First-principles data

## Rb₂CuTaSe₄ (Fddd, orthorhombic), evaluated at temperature T = 300 K
r²SCAN+rVV10 results
cutoff frequency for 50% of the phonon heat transport: 28 cm-1
cutoff frequency for 90% of the phonon heat transport: 74 cm-1